Simulation summary

| crystal | system | method | remark | result |
|---|---|---|---|---|
| wurtzite aluminum nitride | N_Al, charge 0, atom: N with 3 N at 1.54 to 1.57 Å, part of the defect | HSE06 ΔSCF on r²SCAN geometries | such values missed their lab check | N 1s BE shift vs. pristine crystal 4.67 eV |
| Si3N4 on the polar faces of Al0.25Ga0.75N | N atom (bonded to 2 Si at 1.64 to 1.65 Å with an angle of 151°; 3.8 Å from the defect's centre; 1.7 Å into the amorphous Si3N4 from the interface at the N face (000-1) of Al0.25Ga0.75N) at an N vacancy (charge -1; 1.4 Å into the amorphous Si3N4 from the interface at the N face (000-1) of Al0.25Ga0.75N) in a stack | HSE06 ΔSCF | atoms' shifts narrowly missed their lab check; one small model of the interface | N 1s binding energy shift with respect to the same atom without the defect -2.55 eV |
| Si3N4 on Si(001) | N atom (bonded to 3 Si at 1.76 to 1.79 Å; 4.3 Å into the amorphous Si3N4 from the interface) in a stack | r²SCAN ΔSCF on HSE06 geometries | atoms' shifts narrowly missed their lab check; one small model of the interface | core-level shift (CLS) of N 1s from its mean binding energy at interior sites of the amorphous Si3N4 0.38 eV |
| (0001) face of beta-Si3N4 bearing 6.0 NH2 and 6.0 NH species per square nanometre | N atom (in Cl2H2HfN; bonded to 2 H and Hf; accepting an H bond from N) of the adsorbed product of the step N-HfCl3* + NH3 → N-HfCl2(NH2)* + HCl (earlier: HfCl4 binds at N-H and loses Cl as HCl), θ = 0.67 nm⁻² | PBEsol ΔSCF on r²SCAN+rVV10 geometries | not checked against measurements; the product may have lower forms | ΔEB(N 1s) relative to N bound to 3 H in NH3(g) -4.29 eV |
| Si3N4/GaN stack with interfaces on the polar GaN faces | N atom (bonded to 3 Si at 1.64 to 1.80 Å; 2.9 Å from the defect's centre; 4.3 Å into the amorphous Si3N4 from the interface at the Ga face (0001) of GaN) at an N vacancy (charge +1; 5.1 Å into the amorphous Si3N4 from the interface at the Ga face (0001) of GaN) in a stack | PBEsol ΔSCF on HSE06 geometries | atoms' shifts narrowly missed their lab check; one small model of the interface; includes a wider rearrangement of the stack; atoms move off their sites; not converged with the cell's size | N 1s binding energy shift with respect to the same atom without the defect 0.65 eV; N 1s initial-state shift referenced to the same atom without the defect 0.84 eV |
| α-cristobalite SiO2(101) with 4.9 single silanols per nm² | N atom (in C7H12HfNO2; bonded to 2 C and Hf; accepting an H bond from O) of the adsorbed product of the step O-Hf(C5H5)(NMe2)2* + H2O2 → O-Hf(C5H5)(NMe2)(OOH)* + HNMe2 (earlier: HfCp(NMe2)3 binds at O-H and loses NMe2 as HNMe2), coverage 0.61 per nm² | r²SCAN ΔSCF on r²SCAN+rVV10 geometries | not checked against measurements; the product may have lower forms | N 1s binding energy shift vs. N bound to 2 C and Hf in HfCp(NMe2)3 vapor 0.23 eV; ΔBE_initial(N 1s) vs. N bonded to 2 C and Hf in HfCp(NMe2)3(g) 0.73 eV; N 1s final-state shift with respect to N bonded to 2 C and Hf in the free HfCp(NMe2)3 molecule -0.50 eV |
| bare (111)-oriented iridium surface | N atom (bonded to 2 C, and to Ir of the surface) of intact adsorbed pyridine, θ = 0.98 nm⁻² | r²SCAN ΔSCF on r²SCAN+rVV10 geometries | not checked against measurements | core-level N 1s binding-energy shift (relative to N bonded to 2 C in gaseous pyridine, after adding the adsorbate-free surface's work function) -1.31 eV; initial-state part of the N 1s shift (relative to N bonded to 2 C in gaseous pyridine, after adding the adsorbate-free surface's work function) 2.16 eV; final-state (screening) part of the N 1s shift (relative to N bonded to 2 C in gaseous pyridine, after adding the adsorbate-free surface's work function) -3.47 eV |
| clean (100) surface of silicon with p(2×2) ordering of buckled dimers | N atom (in C8H24N4Ta; bonded to 2 C and Ta; one of 3 alike) of reacted Ta(NMe2)5 (split into C6H18N3Ta (on Si) and 2 × C2H6N (on Si)), θ = 0.85 nm⁻² | PBEsol ΔSCF on r²SCAN+rVV10 geometries | not checked against measurements; other products may be lower | core-level N 1s binding-energy shift (relative to N bonded to 2 C and Ta in gaseous Ta(NMe2)5, the mean over its unlike such atoms) 1.36 eV |
| bare (111)-oriented copper surface | N atom (bonded to 2 H and N, and to Cu of the surface) of intact adsorbed MeNHNH2, θ = 1.14 nm⁻² | PBEsol ΔSCF on r²SCAN+rVV10 geometries | not checked against measurements | core-level N 1s binding-energy shift (relative to N bonded to 2 H and N in gaseous MeNHNH2, after adding the adsorbate-free surface's work function) 0.04 eV |
| (2×2)-O/Ru(0001) (0.25 ML, hcp hollow) | N atom (bonded to 2 H, and to 2 Ru of the surface) of intact adsorbed NH2, θ = 0.99 nm⁻² | RPBE ΔSCF on r²SCAN+rVV10 geometries | not checked against measurements | nitrogen 1s core-electron binding energy shift (ΔCEBE) from N bonded to 3 H in gaseous NH3, after addition of the work function of the surface without adsorbate -2.51 eV |
| HfO2(-111) (monoclinic, hydroxylated, 2.3 terminal OH nm⁻² + 2.3 bridging OH nm⁻²) | N atom (bonded to 2 C and Hf; one of 2 alike) of intact adsorbed Hf(NMe2)4, θ = 0.76 nm⁻² | r²SCAN ΔSCF on r²SCAN+rVV10 geometries | not checked against measurements; at best metastable, as a reacted form is lower | N 1s binding energy shift relative to N bonded to 2 C and one Hf in gas-phase TDMAH -0.34 eV; ΔBE_initial(N 1s) relative to N bound to 2 C and Hf in gas-phase TDMAHf 0.57 eV; part of the N 1s core-level shift arising from screening of the core hole, referenced to N bonded to 2 C and Hf in tetrakis(dimethylamino)hafnium vapor -0.91 eV |
| OH-terminated β-Ga2O3(010) with 5.8 terminal and 5.8 bridging hydroxyls per nm² | N atom (in C6H18HfN3; bonded to 2 C and Hf; one of 2 alike) of the adsorbed product of the step O-H* + Hf(NMe2)4 → O-Hf(NMe2)3* + HNMe2, θ = 0.73 nm⁻² | PBEsol ΔSCF on r²SCAN+rVV10 geometries | not checked against measurements; the product may have lower forms | N 1s binding energy shift relative to N bonded to 2 C and one Hf in gas-phase TDMAH -0.92 eV |
| wurtzite gallium nitride | Va_N–Ge_Ga, charge 0, atom: N with 3 Ga at 1.93 to 1.96 Å and 1 Ge at 1.98 Å, 2.0 Å from the defect | PBEsol ΔSCF on r²SCAN geometries | such values missed their lab check | N 1s BE shift vs. pristine crystal -0.17 eV |
| sinoite (disilicon dinitride oxide) | Sb_Si, charge +1, atom: N with 2 Si at 1.73 to 1.74 Å and 1 Sb at 1.92 Å, 1.9 Å from the defect | HSE06 ΔSCF on r²SCAN geometries | such values missed their lab check | N 1s BE shift vs. pristine crystal 1.30 eV |
| clean RuAl(110) slab | N atom (in C6H18N3Si; bonded to 2 C and Si, and to Ru of the surface) of reacted SiH(NMe2)3 (split into C6H18N3Si (on Ru) and H (on Ru)), θ = 1.00 nm⁻² | RPBE ΔSCF on r²SCAN+rVV10 geometries | not checked against measurements; other products may be lower | N 1s core-electron binding energy shift (ΔCEBE) from N attached to 2 C and one Si in gaseous (Me2N)3SiH, with the substrate's pre-adsorption work function φ added -0.33 eV |
| bare TiN(100) | N atom (bonded to 2 C and Hf, and to Ti of the surface; N-C 1.46 to 1.47 Å, N-Hf 2.29 Å, N-surface Ti 2.28 Å; one of 2 alike) of intact adsorbed HfCp(NMe2)3, coverage 0.86 per nm² | r²SCAN ΔSCF on r²SCAN+rVV10 geometries | not checked against measurements; the hole is probably overscreened in this small cell | N 1s XPS chemical shift vs. gas-phase Hf(C5H5)[N(CH3)2]3 (N bonded to 2 C and Hf) after adding the surface's pre-adsorption work function -1.06 eV; final-state (screening) part of the N 1s shift (relative to N bonded to 2 C and Hf in gaseous HfCp(NMe2)3, after adding the adsorbate-free surface's work function) -1.90 eV |
| pseudomorphic Al0.25Ga0.75N on GaN(0001) | N atom (bonded to 3 Ga at 1.99 Å and 2 Al at 2.02 to 2.29 Å; 5.0 Å from the defect's centre; 4.0 Å into the Al0.25Ga0.75N from the interface at the N face (000-1) of GaN) at an N vacancy (charge +3; 0.9 Å into the GaN from the interface at the N face (000-1) of GaN) in a stack | r²SCAN ΔSCF on HSE06 geometries | atoms' shifts narrowly missed their lab check; one small model of the interface; the alloy is an ordered stand-in | N 1s binding energy shift with respect to the same atom without the defect 1.28 eV |
| bare (110)-oriented tungsten surface | N atom (bonded to 2 C and Si, and to W of the surface) of intact adsorbed SiMe3(NMe2), θ = 0.88 nm⁻² | r²SCAN ΔSCF on r²SCAN+rVV10 geometries | not checked against measurements | N 1s BE shift from N attached to 2 C and one Si in TMSDMA vapor, after addition of the adsorbate-free substrate's work function 0.80 eV; N 1s core-level shift in the initial-state approximation, referenced to N bonded to 2 C and Si in gaseous Me3SiNMe2 and vacuum-aligned by adding the adsorbate-free surface's work function 3.30 eV; final-state component of the N 1s CLS vs N bonded to 2 C and Si in Me3SiNMe2(g), with the adsorbate-free surface work function Φ added -2.50 eV |
| bare non-crystalline InGaZnO4 | N atom (in C2H6N; bonded to 2 C, and to Ga of the surface) of reacted Ti(NMe2)4 (split into C6H18N3Ti (on O and Zn) and C2H6N (on Ga)), θ = 0.86 nm⁻² | HSE06 ΔSCF on r²SCAN+rVV10 geometries | not checked against measurements; one small patch, and a learned potential made the glass; other products may be lower | N 1s core-level shift with respect to N bound to 2 C and Ti in gaseous Ti(NMe2)4 0.87 eV |
| clean (0001)-oriented α-Al2O3 surface | N atom (in C9H24HfN3; bonded to 2 C and Hf, and to Al of the surface; one of 2 alike) of the adsorbed product of the step Hf(NEtMe)4 → Hf(NEtMe)3* + NEtMe*, θ = 0.73 nm⁻² | PBEsol ΔSCF on r²SCAN+rVV10 geometries | not checked against measurements; the product may have lower forms | N 1s core-level shift relative to N bonded to 2 C and one Hf in gas-phase Hf(NEtMe)4 0.75 eV |
| clean C54-TiSi2(001) | N atom (bonded to N, and to Si and Ti of the surface) of intact adsorbed N2O, θ = 0.64 nm⁻² | r²SCAN ΔSCF on r²SCAN+rVV10 geometries | not checked against measurements; the thin slab distorts; the surface is metastable, as it has a lower form; at best metastable, as a reacted form is lower | ΔBE(N 1s) relative to N-bonded N in N2O gas, after adding the adsorbate-free surface work function Φ -7.38 eV; N 1s BE shift due to initial-state effects (reference: N attached to one N in an isolated N2O molecule, after addition of the work function of the surface without adsorbate) -2.38 eV; final-state part of ΔBE(N 1s) vs. N bonded to N in N2O(g) (work function Φ of the adsorbate-free surface added) -5.00 eV |
| SiO2 on the polar faces of GaN | N atom (bonded to 4 Ga at 1.94 to 1.95 Å; 5.0 Å from the defect's centre; 4.0 Å into the GaN from the interface at the Ga face (0001) of GaN) at interstitial H (charge -1; 5.2 Å into the GaN from the interface at the Ga face (0001) of GaN) in a stack | HSE06 ΔSCF | atoms' shifts narrowly missed their lab check; one small model of the interface | N 1s binding energy shift with respect to the same atom without the defect -0.30 eV |
| bare (111)-oriented aluminum surface | N atom (bonded to 2 C and Hf; one of 2 alike) of intact adsorbed Hf(NMe2)4, θ = 0.91 nm⁻² | r²SCAN ΔSCF on r²SCAN+rVV10 geometries | not checked against measurements; the hole is probably overscreened in this small cell; a charge-transfer final state, so the main line may lie higher | N 1s core-level shift (CLS) referenced to N with 2 C and one Hf as neighbors in the free Hf(NMe2)4 molecule, with the adsorbate-free substrate's work function added -0.28 eV; final-state (screening) part of the N 1s shift (relative to N bonded to 2 C and Hf in gaseous Hf(NMe2)4, after adding the adsorbate-free surface's work function) -1.68 eV |
| ZrO2(-111) (monoclinic, hydroxylated, bridging OH at 4.5 nm⁻²) | N atom (in C9H24HfN3; bonded to 2 C and Hf) of the adsorbed product of the step O-H* + Hf(NEtMe)4 → O-Hf(NEtMe)3* + HNEtMe, θ = 0.75 nm⁻² | PBEsol ΔSCF on r²SCAN+rVV10 geometries | not checked against measurements; the product may have lower forms | N 1s core-level shift relative to N bonded to 2 C and one Hf in gas-phase Hf(NEtMe)4 -0.67 eV |
| coherently strained Al0.5Ga0.5N on GaN(0001) | N atom (bonded to 1 Al at 1.90 Å and 3 Ga at 1.95 Å; 0.9 Å into the GaN from the interface at the N face (000-1) of GaN) in a stack | HSE06 ΔSCF | atoms' shifts narrowly missed their lab check; one small model of the interface; the alloy is an ordered stand-in | N 1s core-level shift with respect to the mean binding energy in the GaN interior -0.18 eV |